Computed values

Within Boltzmann equation in r2SCAN, La₂Pd₂O₅ (P4₂/m) is found to have a share of the lattice thermal conductivity that is tunnelling between modes at 300 K by the Boltzmann equation in r2SCAN of 3.57 %, a ratio of the best direction's lattice thermal conductivity to the worst's at 300 K by the Boltzmann equation in r2SCAN of 1.40, a lattice thermal conductivity in its worst direction at 300 K by the Boltzmann equation in r2SCAN of 7.43 W/(m K), a mean width of the phonons, as a share of their frequency, in r2SCAN at 300 K of 1.1 % and a mean lattice thermal conductivity at 300 K by the Boltzmann equation in r2SCAN of 8.41 W/(m K).